formula & case & theory & peak retarding force on the recoiling bromine atom [eV/Å] & displacement of Br along the outward surface normal at the maximum restoring force [Å] & θ$_{exit}$ (from the surface normal, as the Br comes clear) [°] & lateral KE of the ejected Br as it comes clear [eV] & kinetic energy E$_{k}$ of the slab as the bromine atom comes free of the surface [eV] & largest displacement of any substrate atom when the bromine atom breaks free of the surface [Å] \\
\hline
Si(100)-(2×1), with one H on each dimer atom, then modified (H replaced by Br: 6.8 per nm²) & recoil ejection of Br from the surface, kick along the outward normal to the Br atom, which has 1 Br-Si bond to the surface and is outermost, 1.18 nm² cell at 0 K, one trajectory after a recoil of 4.862 eV & r²SCAN molecular dynamics & 2.36 & 0.71 & 18 & 0.05 & 0.67 & 0.34 \\